harmonic transition-state theory on optB88-vdW//rev-vdW-DF2 predicts that the dissociation of adsorbed HCOOH into adsorbed COOH and H on Cl-precovered Mo(110) (5.3 Cl atoms per nm²) (simulation cell of 1.12 nm² in the surface plane) (remark: the same calculation in rev-vdW-DF2 missed its lab check on clean surfaces' barriers; the barrier may be too high, as the path starts above the reactants' lowest state; the layer rearranges into a higher form than its reference, and a lower one may exist) has a log10 of the reverse rate coefficient in s⁻¹ per surface site at 300 °C, for unit coverages of the reacting species of 4.8.